DFT (r2SCAN) gives an O vacancy with added F near the interface of amorphous SiO2 on amorphous InGaZnO4 (3.3 Å into the amorphous InGaZnO4 from interface 1) (remark: one site in one model; includes a wider rearrangement of the stack; a lower structure may be missing; not checked against measurements) a ΔE of the passivation reaction with F₂ molecules as reference, E_F = midgap of a-InGaZnO₄ (ΔE < 0 exothermic) of -3.26 eV and an E_reaction (passivation by HF, −1/2 H₂) at E_F = E_midgap of a-InGaZnO₄, negative for exothermic of -0.45 eV.